First-principles data

With r²SCAN, we obtain for Au4P4PbSn (#38) (-2.25% biaxial (001) strain at constant perpendicular cell length) (remark: doubtful) a density of states at the Fermi level of 0.299 states/eV per atom.

Calculations on Hf3ZrS8 (C2/m) (+0.8% uniaxial strain along [001]) with PET-OMat-S+D3(BJ) (machine-learned potential) yield an energy relative to the unstrained cell of 0.528 meV/atom and a uniaxial stress, positive in tension of 0.997 GPa.

Calculations on Bi2Cd2O7 (#12) with PW91 (remark: doubtful: it includes the strain energy of another functional's geometry) yield a formation energy of -0.87 eV/atom.

Calculations on O2Zr (#137) ((110) plane strained biaxially by +2%) with GW (G₀W₀@PBE) yield a calculated smallest direct gap of 5.496 eV. Experiment gives O2Zr (tetragonal, P42/nmc) a smallest direct gap of 5.87 eV (film, nanostructure, 5 nm layers in Al2O3 nanolaminate, Al2O3 absorption subtracted, optical transmission and reflection).

Calculations on ZrTiS3Se (P3m1) with rev-vdW-DF2 yield a formation energy of -1.51 eV/atom.

Calculations on AlN4Y3 (#156) with GGA-PBEsol yield a calculated band gap of 1.59 eV.

Calculations on Al2N3Y (#36) (+2% strain along the [010] axis, no transverse cell relaxation) with GLLB-SC yield a calculated band gap of 4.60 eV.

With GGA-PBE, we obtain for a sheet of S3SeW2 a lattice constant a of 3.218 Å, a lattice constant b of 5.569 Å, a mean distance to the nearest neighbour of 2.438 Å, a height between the outermost atoms of 3.302 Å, a shortest distance from W to its first shell of neighbours of 2.412 Å and a longest distance from W to its first shell of neighbours of 2.547 Å.

With r²SCAN+rVV10, we obtain for PtSeTe (#156) (2 GPa) a density of states within about 0.2 eV of the Fermi level of 0.296 states/eV per atom and a mean Fermi velocity of 5.193 10⁵ m/s.

With GGA-PBE, we obtain for CoNi2Si6 (#139) a density of states within about 0.2 eV of the Fermi level of 0.163 states/eV per atom.

Calculations on kesterite-type Ag2GeS4Zn with GGA-PBEsol yield a calculated smallest direct gap of 0.807 eV. As measured, Ag2GeS4Zn (tetragonal, I-42m) has a band gap of 2.5 eV.

Calculations on ClCsFRb (#99) (+1% strain applied along the [110] axis) with GGA-PBE yield an energy relative to the unstrained cell of 0.226 meV/atom and a uniaxial stress, positive in tension of 0.259 GPa.